single-silanol-terminated (101) surface of α-cristobalite SiO₂ with a hydroxyl density of 4.9 nm⁻², etch step (*O)SiF3 + HBr(g) → *OH + SiBrF3(g) (HBr breaking the last Si-O back bond; once the site has reacted with 2 HF), 1.63 nm² cell
functional: transition-state theory on HSE06-D3(BJ)//r2SCAN+rVV10
remark: r2SCAN+rVV10 missed its lab check on barriers; a higher saddle may lie on the way; the saddle covers only a later part of the step
log10(k/s⁻¹) for barrier crossing from the adsorbed state at 25 °C: -10.1
log10(k/s⁻¹) for barrier crossing from the adsorbed state at 250 °C: -0.1
log10(k/s⁻¹) for barrier crossing from the adsorbed state at 600 °C: 5.2